{"compound": "4H-SiC", "system": "Be-for-Si substitution (BeSi), 4H crystal, hexagonal (h) silicon lattice site, Q = -1, electron spin 1/2, roughly Cs defect geometry", "method": "HSE06", "net spin on all the Be atoms [electrons]": 0.05, "net spin on all the C atoms [electrons]": 0.90, "net spin on all the Si atoms [electrons]": 0.04}